{"compound": "strontium calcium vanadium oxide (Sr2CaV2O7)", "space_group": "Amm2, orthorhombic", "method": "PBEsol", "remark": "doubtful: the cell and its end members may not have kept one structure", "alloy formation enthalpy from the I4/mmm parent compounds Sr3V2O7 and Ca3V2O7 [meV atom⁻¹]": 9.445}